First-principles data

r2SCAN gives an O vacancy with added 2 H near the interface of amorphous SiO2 on amorphous InGaZnO4 (model 2) (5.7 Å into the amorphous SiO2 from interface 1) (remark: one site in one model; a metastable level in HSE06; the passivant doesn't stay bonded at the defect; includes a wider rearrangement of the stack; its depth differs with its charge; the same calculation in HSE06 missed its lab check) a transition level above valence band of amorphous InGaZnO4 (+4/+2) of 1.13 eV.